1. HfNi4Ga3 [P4/mmm]: r2SCAN meta-GGA total DOS at the Fermi energy calculated with SOC 0.47 per eV per atom
2. Y2Ir5SnSi2 [P4/mbm]: r2SCAN meta-GGA total DOS at the Fermi energy calculated with SOC 0.29 per eV per atom
3. Co2RhTa4Se12 [C2/m]: r2SCAN+rVV10 total DOS at the Fermi energy calculated with SOC 0.15 per eV per atom
4. Pb2FeO5 [Cmcm]: r2SCAN+U total DOS at the Fermi energy calculated with SOC 0.27 per eV per atom
5. Hf4Zn3Ga [Pmmm]: r2SCAN meta-GGA total DOS at the Fermi energy calculated with SOC 0.51 per eV per atom
6. HfNbMo4 [F-43m]: r2SCAN meta-GGA total DOS at the Fermi energy calculated with SOC 0.57 per eV per atom
7. La2MgCoSb [P4/mmm]: r2SCAN+rVV10 total DOS at the Fermi energy calculated with SOC 0.42 per eV per atom
8. LaPt2AuSi [P4/nmm]: r2SCAN meta-GGA total DOS at the Fermi energy calculated with SOC 0.49 per eV per atom